Calculated properties

Q: What does PBEsol give for L10 CdPd?
A: The mean density of states in a window of roughly ±0.2 eV centred on EF is 0.244 states/eV per atom, the Fermi velocity averaged over the Fermi surface is 11.10 10⁵ m/s, the free-carrier plasma energy averaged over all directions is 7.067 eV, the basal-plane Drude plasma energy ħω_p is 6.200 eV, the Drude ħω_p (c-axis component) is 8.541 eV and the bulk resistivity × MFP, directional mean is 11.61 10⁻¹⁶ Ω m².

Task: estimate the r²SCAN result for BiMoBaO6 (P312).
Answer: calculated energy band gap 0.00 eV

Q: What does SevenNet-l3i5 (machine-learned potential) give for Hg3CdSSe3 (R3m) (remark: without LO-TO splitting)?
A: The highest optical phonon frequency at Γ is 183 cm^-1.

Q: What does HSE06 give for SnPb2CaTe4 (P2/m) (uniaxial ε_[001] = +2.4%, ε⊥ = 0)?
A: The average nearest-neighbor distance ⟨dNN⟩ is 3.223 Å, the minimum first-shell distance around Pb is 3.274 Å and the longest Pb–X distance (X = first-shell neighbor) is 3.319 Å.